We ran SevenNet-l3i5 (machine-learned potential) on Nb4C2PS (P-6m2) ((0001)-plane biaxial strain: -1.2%) and found that its volume is 13.8 Å³/atom.
When NbMo2ReS8 (P-6m2) is calculated with LDA (remark: doubtful: it includes the strain energy of another functional's geometry), the energy of formation is -0.97 eV/atom.
We ran PBEsol on CoAgAl (P3m1) and found that its density of states within about 0.2 eV of the Fermi level is 0.772 states/eV per atom, its mean Fermi velocity is 3.107 10⁵ m/s, its spin polarisation near the Fermi level is -44.37 % and its largest spin moment on one atom is 1.034 μB.
We ran r2SCAN on TiZrO4 (R-3m) and found that its hole mass (harmonic mean over directions) is 0.726 m_e.
When cubic strontium hafnium oxide (Pm-3m) (uniaxial strain ε = -0.8% along [110]) is calculated with HSE06@PBE, the calculated band gap is 5.46 eV. As measured, unstrained SrHfO3 (cubic perovskite, Pm-3m) has a band gap of 6.1 eV.
We ran EAM (force field) on Ag (Fm-3m) (+1% uniaxial strain along [001]) and found that its energy relative to the unstrained cell is 0.296 meV/atom and its uniaxial stress, positive in tension is 0.563 GPa.
We ran PBE on W3MoO12 (P4) ((001)-plane biaxial strain: -1%) and found that its volume is 14.0 Å³/atom.
When Nb4AsP3 (Pmm2) is calculated with PBEsol, the energy of formation is -1.01 eV/atom.